Simulation summary

Crystal, Symmetry, System, Theory, Remark, Result
hydroxylated anatase TiO₂(001) with 4.7 terminal OH/nm², -, "reaction O-H* + Ti(OEt)4 → O-Ti(OEt)3* + EtOH (first ligand exchange), 1.28 nm² cell", r2SCAN+rVV10, other bonds change too; the path is probably at a poor site, length of the new Ti-O bond in the product 1.90 Å
gas-phase ligand exchange between MoH₃Cl and AlH₃ to form MoH₄ and AlH₂Cl, -, -, PBE0-D3(BJ)//ωB97X-D3(BJ), not checked against measurements, reaction enthalpy at 298 K -4.4 kJ/mol
second intermediate in the F⁻-mediated aqueous cleavage of the Ta-O bond of the Ta₂O₅ model cluster TaO(OH)₂-OTaO(OH)₂, -, "4 further explicit waters, etchant at 1 mol/L, a path on which the metal first binds the new group; at this point: with the bond whole and a new group other than water on the metal", B3LYP-D4/C-PCM, -, Ta-O distance (bond to the leaving group) 2.146 Å; Ta-F distance (new bond) 1.998 Å; angle between the new bond and the bond to the leaving group 84 degrees
vacant O site near the junction of SiO₂ with the (001) surface of Si, -, "0.0 Å into the Si from interface 1, total charge 0, reaction: Si-Si + NH3 → Si-NH2 + H-Si", HSE06 + transition-state theory with a kT/h prefactor, "one path at one site in one model; the bonds that change differ from those named; may include a change elsewhere in the stack; more than one step, with one saddle converged; not checked against measurements", log10 of the zero-point-corrected forward rate per second (at 125 °C) -10.1; log10 of the zero-point-corrected forward rate per second (at 400 °C) -0.5; log10 of the zero-point-corrected reverse rate per second (at 125 °C) -4.5; log10 of the zero-point-corrected reverse rate per second (at 400 °C) 2.9
amorphous indium gallium zinc oxide with an atomic ratio of In:Ga:Zn = 1:4:1, -, "O atom (bonded to 2 Ga and 1 Zn at 1.82 to 2.08 Å), defect-free, quenched sample 8", HSE06 on r2SCAN geometries, "such values missed their lab check; a learned potential made the glass; the sign means little, as η is near 1", quadrupole coupling C_Q of ¹⁷O 3.95 MHz
monoclinic zirconia, -, "Ba_Zr, net spin 1 μB at charge -1 and 0 μB at charge -2", DD-r2SCAN, one charge is never the lowest (negative U); such values missed their lab check, emission width at 0 K (electron capture at charge -1) 0.60 eV
alpha-Al2O3, R-3c, "C on Al's site next to Ge on Al's site, in its lowest form at each charge", DD-r2SCAN, not checked against measurements, "relaxation volume (charge +1, Fermi level at the valence band top) -0.1 Å³; relaxation volume (charge +1, Fermi level at the conduction band bottom) 8.0 Å³"
first intermediate in the aqueous cleavage of the Ge-O bond of Ge(OH)3-OSiH3 (a cluster model of SiGe's oxide) by water, -, "6 further explicit waters, in pure water, associative path; at this point: adduct", B3LYP-D4/C-PCM, -, Ge-O distance (bond to the leaving group) 1.823 Å